Computed values

clean (0001) surface of cobalt, surface Co atom (bonded to 9 Co, and to Si of the adsorbate; 0.1 Å below the adsorbate-free surface's top heavy atom; one of 3 alike) beside reacted SiBr4 (split into BrSi (on Co) and 3 × Br (on Co)), coverage 1.19 per nm² by r2SCAN ΔSCF on r2SCAN+rVV10 geometries (remark: its lab check passed, but had no case like this; other products may be lower; about the mean of a spin-split line) => Co 2p3/2 BE shift from the substrate signal 0.00 eV, initial-state contribution to the substrate-referenced cobalt 2p3/2 binding-energy shift -0.10 eV, screening component of the substrate-referenced cobalt 2p3/2 binding-energy shift 0.10 eV
(111)-oriented CoSi2 with a bare surface ending in the atomic planes Si, Co, Si, surface Co atom (bonded to 7 Si, and to Cl of the adsorbate; 0.4 Å below the adsorbate-free surface's top heavy atom) beside intact adsorbed WOCl4, coverage 0.91 per nm² by PBEsol ΔSCF on r2SCAN+rVV10 geometries (remark: its lab check passed, but had no case like this; partly dissociated, with a bond stretched by over 18%; at best metastable, as a reacted form is lower) => Co 2p3/2 BE shift from the substrate signal -0.26 eV
clean monoclinic ZrO2(-111) surface, Co atom (bonded to 7 C, and to Zr of the surface) of intact adsorbed CoCp(CO)2, coverage 0.75 per nm² by HSE06 ΔSCF on r2SCAN+rVV10 geometries (remark: not checked against measurements; less sure, as electrons probably drifted into a level that the hole pulls down; less sure for a transition metal in a compound) => Co 2p3/2 XPS binding-energy shift relative to the Co with 7 C neighbours in gas-phase CoCp(CO)2 -1.30 eV